Calculations on the dissociation of adsorbed SiHCH₃ into adsorbed SiCH₃ and H on Mo(110) with harmonic transition-state theory on rev-vdW-DF2 (remark: this method missed its lab check on barriers; the saddle is mainly another motion than the bond's breaking) yield a log10 k_fwd (s⁻¹) at 200 °C of 10.1, a log10 k_fwd (s⁻¹) at 300 °C of 10.6, a log10 k_fwd (s⁻¹) at 400 °C of 10.9 and a 300 °C reverse rate constant per site at unit coverages, log10(k/s⁻¹) of 7.2. With harmonic transition-state theory on RPBE//rev-vdW-DF2, we obtain for the dissociation of adsorbed CH₃C(O)NCH into adsorbed CH₃C(O)NC and H on Ru(0001) a log10 k_fwd (s⁻¹) at 200 °C of 10.8, a log10 k_fwd (s⁻¹) at 300 °C of 11.4, a log10 k_fwd (s⁻¹) at 400 °C of 11.7 and a 300 °C reverse rate constant per site at unit coverages, log10(k/s⁻¹) of 6.1.